Computed values

Formula, Symmetry, Case, Method, Remark, Result
4H-SiC, P63mc, "Pt migration by the interstitial mechanism, path: the lowest for long-range travel within one plane, charge +2", DFT-r2SCAN, a rival form or path lies close; not checked against measurements, "ΔVm (> 0 if the migration barrier rises under compression) -0.2 Å^3; dE_m/dε for in-plane biaxial strain, (001) plane (ε > 0 in tension) 80 meV/%; lower limit over orientations of the slope of hopping barrier versus tensile strain, uniaxial loading along [100] -22 meV/%; upper limit over orientations of the slope of hopping barrier versus tensile strain, uniaxial loading along [100] 141 meV/%"
MnP-type NiSi, -, "diffusion of the Zr_Ni-V_Ni complex, path: the lowest for long-range travel along one line", DFT-PBEsol, a rival form or path lies close; not checked against measurements, "ΔVm (> 0 if the migration barrier rises under compression) 6.9 Å^3; dE_m/dε for in-plane biaxial strain, (001) plane (ε > 0 in tension) -187 meV/%; strain derivative of the migration barrier for uniaxial stress along [100] (tensile strain positive) -171 meV/%"